{"formula": "K2Be2AsSb", "sg": "#187", "xc": "PBE+D3(BJ)", "hole mass (harmonic mean over directions) [m_e]": 0.314}
{"formula": "Pb8S3Se5", "sg": "#6", "case": "biaxial ε∥ = +1.6%, (001) plane", "xc": "mBJ", "remark": "doubtful", "hole mass (harmonic mean over directions) [m_e]": 0.202}
{"formula": "spinel ZnIn2O4", "sg": "#227", "xc": "r2SCAN", "remark": "doubtful", "hole mass (harmonic mean over directions) [m_e]": 1.716}
{"formula": "Na3LiZn2S4", "sg": "#44", "case": "at 5 gigapascals", "xc": "PBEsol", "remark": "doubtful", "hole mass (harmonic mean over directions) [m_e]": 0.509}
{"formula": "BaPt2Se3", "sg": "#92", "case": "cell parameters taken from BaPt2S3", "xc": "PBE", "remark": "doubtful", "hole mass (harmonic mean over directions) [m_e]": 2.031}
{"formula": "TiSi2N4", "sg": "#160", "xc": "PBEsol", "hole mass (harmonic mean over directions) [m_e]": 0.996}
{"formula": "In2Ga3P5", "sg": "#5", "xc": "PBEsol", "hole mass (harmonic mean over directions) [m_e]": 0.178}
{"formula": "La2YLuO6", "sg": "#6", "xc": "PBE", "remark": "doubtful", "hole mass (harmonic mean over directions) [m_e]": 4.195}